Compound & Space group & Case & Method & Remark & Surface energy [J/m²] \\
\hline
(010) Pb5S7Sn2 surface & #2 & t_film = 13.0 Å & rev-vdW-DF2 & doubtful: it includes the strain energy of another functional's geometry & 0.41 \\